First-principles data

bare AlN(10-10), surface Al atom (bonded to 3 N, and to O of the adsorbate; level with the adsorbate-free surface's top heavy atom; Al-N 1.79 to 1.87 Å, Al-adsorbate O 2.02 Å; one of 2 alike) beside reacted dicobalt hexacarbonyl tert-butylacetylene (rearranged), coverage 0.59 per nm²
functional: HSE06 ΔSCF on r2SCAN+rVV10 geometries
remark: its lab check passed, but had no case like this; its calibration, in a metal, may not carry over; other products may be lower
Al 2p3/2 BE (vs. E_vac of the adsorbate-free surface, one-point calibration to experiment): 78.20 eV